InGaN2 [I-42d] by WC (remark: doubtful: it includes the strain energy of another functional's geometry) -> ΔE (vs. P-6m2 phase) -289.0 meV atom⁻¹
monoclinic indium(II) selenide by WC (remark: doubtful: it includes the strain energy of another functional's geometry) -> ΔE (vs. P-6m2 phase) 7.04 meV atom⁻¹